Q: What does HSE06+D3(BJ) give for a neutral B interstitial defect (B_i) in Sb3Te2S (#164) (48-atom supercell) (remark: doubtful)?
A: The total magnetic moment per cell is 0.499 Bohr magnetons and the maximum local spin moment is 0.037 Bohr magnetons.

Task: estimate the HSE12 result for HfWPd2Si2 (#31).
Answer: calculated electronic band gap 0.00 eV

Task: estimate the r2SCAN result for Pb4Hg4Se7S (#156).
Answer: enthalpy of formation -0.41 eV/atom

Task: estimate the r2SCAN+D3(BJ) result for a neutral O monovacancy (V_O) (next to 1 Sn and 3 Zn) in CdZn3Sn2O8 (#166) (28-atom supercell, referenced to the pure elements).
Answer: formation energy 3.14 eV

Task: estimate the LDA result for CrGeO4 (110) (#109) (4.4 Å thick film).
Answer: net magnetization 0.33 Bohr magnetons per atom

Q: What does PBEsol give for a neutral Al monovacancy (V_Al) (next to 8 Al and 5 Cu) in AgCu2Al5 (#8) (24-atom supercell)?
A: The density of states within about 0.4 eV of the Fermi energy is 0.341 states/eV per atom.

Task: estimate the r2SCAN result for the (110) face of lutetium polonide (LuPo) (#225) (8.7 Å thick film).
Answer: nearest-neighbor distance averaged over all atoms 3.060 angstrom, slab thickness d between the centres of the outermost atoms 7.379 angstrom and shortest interatomic contact 3.036 angstrom

Q: What does LDA (VWN) give for NiS2 (P21/c)?
A: The calculated electronic band gap is 0.00 eV.
Measurements on NiS2 (vaesite, Pa-3) find a band gap of 0.3 eV (300 K, approximate value).

Q: What does HSE06 give for In substituting for Hg (In_Hg) in Cu2HgSiSeTe3 (#8) (1 of 4 replaced) (remark: doubtful: it includes the strain energy of another functional's geometry)?
A: The energy of substitution is 0.34 eV.

Task: estimate the HSE06 result for MgZr2N (11-20) (#160) (4.9 Å thick film).
Answer: calculated electronic band gap 0.00 eV

Task: estimate the PBEsol result for O substituting for N (O_N) (site 2 of 3) in Sc4In3N7 (#146) (1 of 14 replaced).
Answer: calculated maximum bandgap in the neighbourhood of the Fermi energy 1.901 eV and calculated E_gap (HOMO-LUMO) 0.000 eV

Q: What does PBEsol give for a film with its surfaces parallel to the (11-20) planes of Ba2AgSi (thickness t ≈ 9 Å (ordered-cell indices), Au substitution at the outermost Ag sites)?
A: The work function φ is 2.55 eV.

Q: What does r2SCAN+D3(BJ) give for Ga4Se3S (#8)?
A: The energy of mixing ΔE_mix (reference states: GaSe and GaS, both in space group P-6m2) is 5.781 meV per atom.

Task: estimate the PBEsol result for LiSbS (P21/m) (remark: without LO-TO splitting).
Answer: ω_max(Γ) 398 cm^-1

Task: estimate the LDA result for TiV3Mo4Pd4 (#107) (remark: doubtful: it includes the strain energy of another functional's geometry).
Answer: energy of mixing ΔE_mix (reference states: VMoPd and TiMoPd, both in space group P4/nmm) -4.194 meV per atom

Task: estimate the r2SCAN result for Hf substituting for Zr (Hf_Zr) (site 1 of 2) in ZrCo3B2 (#166) (1 of 6 replaced).
Answer: density of states within about 0.4 eV of the Fermi energy 0.488 states/eV per atom

Task: estimate the TASK result for NaPrO2 (001) (#141) (5.4 Å thick film).
Answer: maximum local spin moment 1.864 Bohr magnetons

Q: What does AM05 give for rock-salt vanadium nitride (#225)?
A: The density of states within about 0.4 eV of the Fermi energy is 0.823 states/eV per atom.

Q: What does LDA give for S substituting for Te (S_Te) in Mg2AgAlTe4 (#121) (1 of 20 replaced)?
A: The calculated maximum bandgap in the neighbourhood of the Fermi energy is 1.643 eV and the calculated E_gap (HOMO-LUMO) is 1.643 eV.

Q: What does r2SCAN give for Hg3Zn3Se4Te2 (#8)?
A: The mean atomic volume is 28.0 A^3/atom.

Q: What does HSE06 give for the (100) surface of KLi2F3 (I4/mmm) (9.4 Å film)?
A: The EA is 0.76 eV.

Q: What does r2SCAN give for neutral Te on the Se site (Te_Se) in Pb2SeTe (#129) (32-atom supercell, referenced to the pure elements)?
A: The formation energy is 0.30 eV.

Task: estimate the PET-OMAD-S+D3(BJ) (machine-learned potential) result for a two-dimensional crystal of BiSbSe2Te (#160) (number of layers: 1).
Answer: enthalpy of formation -0.11 eV/atom

Q: What does PBEsol give for neutral Ag on the Na site (Ag_Na) (site 1 of 2) in Na2ScAgF6 (#146) (30-atom supercell, referenced to the pure elements)?
A: The formation energy is 4.02 eV.